{"compound": "Cd3SbClI2", "space_group": "Pm", "method": "HSE06 hybrid DFT", "calculated band gap [eV]": 1.4}